DFT results

At the r2SCAN level, Ge substituting for Si (site 1 of 4) in SnSi4C5 (space group Cm) (1 in 12) shows a substitution energy of 1.3 eV. According to PBEsol, an In-for-Al substitution in BaSrPdAl (space group #160) (1/7 substitution) has a substitution energy of -0.1 eV. At the r2SCAN level, an Y-for-Sr substitution in SrGd2O4 (space group #227) (1/4 substitution) (remark: doubtful: it includes the strain energy of another functional's geometry) shows a substitution energy of 0.6 eV. At the PET-OMat-S (machine-learned potential) level, an In-for-Ag substitution (next to 7 Ag and 6 Cu) in Ag5Cu3 (space group #25) (1/20 substitution) shows a substitution energy of -0.3 eV. At the vdW-DF-cx level, a Pb-for-Rh substitution in Nb3Rh (space group #223) (1/8 substitution) (remark: doubtful: it includes the strain energy of another functional's geometry) shows a substitution energy of 1.8 eV. At the optB88-vdW level, W substituting for Sb in Y6Sb2As3Te (space group P-1) (1 in 6) (remark: doubtful: it includes the strain energy of another functional's geometry) shows a substitution energy of 6.8 eV. According to r2SCAN+rVV10, a Bi-for-Al substitution (site 4 of 4) in kyanite (Al2SiO5) (1/8 substitution) (remark: doubtful: the cell isn't fully relaxed) has a substitution energy of 7.9 eV. At the mBEEF level, an Al-for-B substitution in LaCoBN (space group #129) (1/8 substitution) (remark: doubtful: it includes the strain energy of another functional's geometry) shows a substitution energy of 0.9 eV. According to HSE06, Pd substituting for Ir (next to 12 Ir) in RuIr3 (space group P-6m2) (1 in 27) (remark: doubtful: it includes the strain energy of another functional's geometry) has a substitution energy of 0.4 eV. At the HSE06 level, a La-for-Y substitution in YCuSi (space group #194) (1/8 substitution) shows a substitution energy of 0.3 eV. At the PBEsol level, a Fe-for-Au substitution in Pt3Au (space group #221) (1/8 substitution) shows a substitution energy of -1.0 eV. According to r2SCAN, a Ge-for-Sb substitution in filled skutterudite SrRu4Sb12 (1/24 substitution) has a substitution energy of 0.8 eV. According to SevenNet-0 (machine-learned potential), a Cl-for-O substitution in Y4O (space group #221) (1/8 substitution) has a substitution energy of 3.2 eV. At the HSE06 level, a Fe-for-Rh substitution in Rh6B2Sn3Bi2 (space group #189) (1/12 substitution) (remark: doubtful: it includes the strain energy of another functional's geometry) shows a substitution energy of 2.8 eV. At the r2SCAN level, S substituting for Se in SrFe2OSe2 (space group Pmmn) (1 in 8) (remark: not the ground state) shows a substitution energy of -0.4 eV. According to HSE06, a Pb-for-Sn substitution in PtCuZn3Sn2 (space group #194) (1/12 substitution) has a substitution energy of 0.6 eV. At the SCAN level, a Re-for-Li substitution (site 1 of 2) in hexagonal LiO (space group #194) (1/16 substitution) (remark: doubtful: it includes the strain energy of another functional's geometry) shows a substitution energy of -3.4 eV. According to SevenNet-l3i5 (machine-learned potential), a F-for-O substitution (next to 1 Hf and 2 Ti) in HfTi2GeO8 (space group #71) (1/32 substitution) has a substitution energy of -0.7 eV. According to r2SCAN, an Ag-for-Pd substitution (12-fold site) in SrPd6Si4 (space group #187) (1/18 substitution) has a substitution energy of 1.5 eV. According to optB86b-vdW, a Li-for-Cu substitution in YCuOSe (space group #129) (1/8 substitution) (remark: doubtful: it includes the strain energy of another functional's geometry) has a substitution energy of -1.8 eV. At the rMS-RPBEl level, a Pt-for-Cu substitution (next to 4 Al, 1 Cu and 3 Ni) in Ni3Cu3Al2 (space group #160) (1/12 substitution) (remark: doubtful: it includes the strain energy of another functional's geometry) shows a substitution energy of -1.0 eV. At the r2SCAN+rVV10 level, Zn substituting for Cd in Ag2CdSiS4 (space group Pmn21) (1 in 4) shows a substitution energy of -0.2 eV. According to r2SCAN, a Ca-for-Cu substitution (site 2 of 2) in kesterite Cu2ZnGeTe4 (1/8 substitution) has a substitution energy of -1.7 eV. According to LDA, Pb substituting for Ge in FeGe2 (space group I4/mcm) (1 in 16) (remark: doubtful: it includes the strain energy of another functional's geometry) has a substitution energy of 1.6 eV. At the HSE06 level, a Hf-for-Sr substitution (site 2 of 2) in Sr3TaAl2O9 (space group #164) (1/9 substitution) shows a substitution energy of -4.9 eV. According to r2SCAN, a Ti-for-Sc substitution (4-fold site) in Sc2CrC2 (space group #12) (1/12 substitution) has a substitution energy of -0.1 eV. According to r2SCAN, Sn substituting for Sb in LiCu2SbSe4 (space group I-42m) (1 in 4) has a substitution energy of -0.8 eV. According to HSE06, a Se-for-Te substitution (next to 3 Ag and 1 Te) in Ag2Te2S (space group #2) (1/12 substitution) has a substitution energy of 0.0 eV. According to PBEsol, a Zn-for-Al substitution in TiTaAl2 (space group #123) (1/16 substitution) has a substitution energy of 0.5 eV. At the HSE06 level, Cl substituting for Te in Ti5Te4 (space group I4/m) (1 in 12) (remark: doubtful: it includes the strain energy of another functional's geometry) shows a substitution energy of 0.4 eV. At the MACE-MPA-0 (machine-learned potential) level, a Se-for-Br substitution in a sheet of CaOBr (1/8 substitution) shows a substitution energy of 2.3 eV. According to PBEsol, a Cu-for-Zn substitution (site 2 of 3) in Zn2SiO4-V (1/8 substitution) has a substitution energy of 2.3 eV.